First-principles data

At the rev-vdW-DF2 level, ruthenium tetraoxide (RuO4) [C2/c, #15] (-2% (100) biaxial strain) shows a V/N of 14.9 Å^3/atom.